Computed values

| formula | system | functional | remark | result |
|---|---|---|---|---|
| reaction of SiH(CH3)3 with HF in water to give SiF(CH3)3 and H2 | purely implicit solvation in pure water, undissociated molecules at 1 M | ωB97M-V/C-PCM//B3LYP-D4 | checked against only a few measurements | Gibbs energy of reaction at 25 °C -126.5 kJ/mol |
| reaction of H2O2 with Si(OH)3(SiH2PH2) in water to give H2O and Si(OH)3(OSiH2PH2) | purely implicit solvation in pure water, undissociated molecules at 1 M | PBE0-D3(BJ)/SMD//B3LYP-D4 | checked against only a few measurements | Gibbs energy of reaction at 25 °C -523.4 kJ/mol |
| reaction H3PO4(aq) + Al(NH2)2(NH3)(NHAl(NH2)2(NH3))(aq) → P(O)(OH)2(OAl(NH2)2(NH3))(aq) + Al(NH2)3(NH3)(aq) | purely implicit solvation in pure water, undissociated molecules at 1 M | PBE0-D3(BJ)/SMD//B3LYP-D4 | checked against only a few measurements | Gibbs energy of reaction at 25 °C -154.2 kJ/mol |
| the aqueous reaction H2O + H16Ge10O (SMILES [OH][Ge]12[GeH2][GeH]3[GeH2][GeH]([GeH2][GeH]([GeH2]3)[GeH2]1)[GeH2]2) → H18Ge10O2 (SMILES [OH][Ge]1([OH])[GeH2][GeH]2[GeH2][GeH]([GeH3])[GeH2][GeH]([GeH2]2)[GeH2]1) | undissociated molecules at 1 mol/L in pure water, no explicit solvent | PBE0-D3(BJ)/SMD//B3LYP-D4 | checked against only a few measurements | Gibbs energy of reaction at 25 °C 36.4 kJ/mol |
| reaction of HF with Si(OH)3(SbH2) in water to give SiF(OH)3 and SbH3 | purely implicit solvation in pure water, undissociated molecules at 1 M | ωB97M-V/C-PCM//B3LYP-D4 | checked against only a few measurements | Gibbs energy of reaction at 25 °C -133.1 kJ/mol |
| reaction of SiF3(SiH2F) with H2O in water to give SiH3F and SiF3(OH) | purely implicit solvation in pure water, undissociated molecules at 1 M | r²SCAN-D4/SMD//B3LYP-D4 | checked against only a few measurements | Gibbs energy of reaction at 25 °C -134.2 kJ/mol |
| aq. reaction forming SiF4 plus GeH(SiH3)3 from HF plus SiF3(Ge(SiH3)3) | purely implicit solvation in pure water, undissociated molecules at 1 M | r²SCAN-D4/SMD//B3LYP-D4 | checked against only a few measurements; the continuum hydrates HF too weakly | Gibbs energy of reaction at 25 °C -109.5 kJ/mol |
| reaction of CH3C(O)OOH with GeH(GeH3)(SiH3)2 in water to give CH3COOH and Ge(OH)(GeH3)(SiH3)2 | purely implicit solvation in pure water, undissociated molecules at 1 M | r²SCAN-D4/SMD//B3LYP-D4 | checked against only a few measurements | Gibbs energy of reaction at 25 °C -334.6 kJ/mol |
| aq. reaction forming Si(OH)4 plus SnF4 from HF plus SnF3(OSi(OH)3) | purely implicit solvation in pure water, undissociated molecules at 1 M | DLPNO-CCSD(T)/CBS//B3LYP-D4 plus ωB97M-V/SMD solvation | checked against only a few measurements; the continuum hydrates HF too weakly | Gibbs energy of reaction at 25 °C -9.1 kJ/mol |
| reaction of HF with Ge(OH)(OGeH3)3 in water to give GeH3(OH) and GeF(OH)(OGeH3)2 | purely implicit solvation in pure water, undissociated molecules at 1 M | LC-ωPBE-D3(BJ)/SMD//B3LYP-D4 | checked against only a few measurements; the continuum hydrates HF too weakly | Gibbs energy of reaction at 25 °C -23.2 kJ/mol |
| aqueous process that converts HF + Al(OH)2(NHAlF(OH)(H2O))(H2O) to Al(OH)2(NH2)(H2O) + AlF2(OH)(H2O) | purely implicit solvation in pure water, undissociated molecules at 1 M | DLPNO-CCSD(T)/CBS//B3LYP-D4 plus ωB97M-V/SMD solvation | checked against only a few measurements; the continuum hydrates HF too weakly | Gibbs energy of reaction at 25 °C -93.5 kJ/mol |
| the aqueous reaction H3PO4 + AlCl2(NH2)(H2O) → NH3 + P(O)(OH)2(OAlCl2(H2O)) | undissociated molecules at 1 mol/L in pure water, no explicit solvent | LC-ωPBE-D3(BJ)/SMD//B3LYP-D4 | checked against only a few measurements | Gibbs energy of reaction at 25 °C 4.9 kJ/mol |
| reaction of SiHF2(SiH3) with HOCl in water to give HCl and SiF2(OH)(SiH3) | purely implicit solvation in pure water, undissociated molecules at 1 M | LC-ωPBE-D3(BJ)/SMD//B3LYP-D4 | checked against only a few measurements | Gibbs energy of reaction at 25 °C -374.4 kJ/mol |
| aq. reaction forming SnF2Cl(OH) plus Sn(OH)4 from HCl plus Sn(OH)3(OSnF2(OH)) | purely implicit solvation in pure water, undissociated molecules at 1 M | PBE0-D3(BJ)/SMD//B3LYP-D4 | checked against only a few measurements | Gibbs energy of reaction at 25 °C -62.8 kJ/mol |
| reaction of NH2OH with SiH(SiH3)(OSiH3)2 in water to give Si(ONH2)(SiH3)(OSiH3)2 and H2 | purely implicit solvation in pure water, undissociated molecules at 1 M | ωB97M-V/SMD//B3LYP-D4 | checked against only a few measurements | Gibbs energy of reaction at 25 °C -82.8 kJ/mol; electronic energy of reaction -87.8 kJ/mol |
| reaction of H2O2 with Si(OH)3(SbH2) in water to give H2O and Si(OH)3(OSbH2) | purely implicit solvation in pure water, undissociated molecules at 1 M | r²SCAN-D4/SMD//B3LYP-D4 | checked against only a few measurements | Gibbs energy of reaction at 25 °C -425.9 kJ/mol |